Computed values

Formula; Symmetry; System; Method; Result
WPt₂; Immm; -2.25% [100] uniaxial strain; GGA-PBEsol; volume 14.8 Å³/atom
Ag₂InBS₄; I4̄; -; HSE06 hybrid DFT; calculated smallest direct gap 2.388 eV
SrCaAu₂; Fm3̄m; -; DFT-LDA; lowest optical phonon at the zone centre (negative if imaginary) 50.28 cm⁻¹
1T-SnSe₂; P3̄m1; uniaxial [112̄0] strain of +4.5%, laterally clamped; DFT-LDA; lowest optical phonon at the zone centre (negative if imaginary) 124.4 cm⁻¹